DFT results

Ir₂ZrSi (No. 63) | r2SCAN | bulk modulus 247 GPa
Gd6CoCl10 (P-1) | r2SCAN+rVV10 | bulk modulus 23 GPa
LaCoIrP₂ (No. 119) | r2SCAN | bulk modulus 120 GPa
MoPt₁₂In₃ (No. 123) | r2SCAN | bulk modulus 230 GPa